{"formula": "ScAsS3Se", "sg": "P1", "case": "on the lattice of GaAsS3Se", "xc": "DFT-r2SCAN", "low-frequency dielectric constant": 10.2}